Calculated properties

AlPb (space group P4/mmm) was studied in PET-OMAD-S (machine-learned potential) (remark: doubtful: the cell and its end members may not have kept one structure), where its alloy formation energy referenced to the Fm$\bar{3}$m phases of lead and aluminum equals 261.8 meV per atom.